Computed values

crystal & symmetry & method & result \\
\hline
IrNb$_{3}$S$_{8}$ & C2/m & r²SCAN+rVV10 & mean Bader charge on iridium atoms 0.53 e; mean Bader charge on niobium atoms 1.88 e; mean Bader charge on sulfur atoms -0.77 e \\
Mn$_{3}$Pt$_{12}$Ag & P4/mmm & r2SCAN meta-GGA & mean Bader charge on manganese atoms 1.13 e; mean Bader charge on platinum atoms -0.31 e; mean Bader charge on silver atoms 0.33 e \\
LaMg$_{2}$Au$_{4}$In & R-3m & r2SCAN meta-GGA & mean Bader charge on lanthanum atoms 1.70 e; mean Bader charge on magnesium atoms 1.58 e; mean Bader charge on gold atoms -1.35 e; mean Bader charge on indium atoms 0.54 e \\
Li$_{3}$Cr$_{2}$O$_{5}$ & P-1 & r²SCAN+U & mean Bader charge on lithium atoms 0.90 e; mean Bader charge on chromium atoms 1.93 e; mean Bader charge on oxygen atoms -1.31 e \\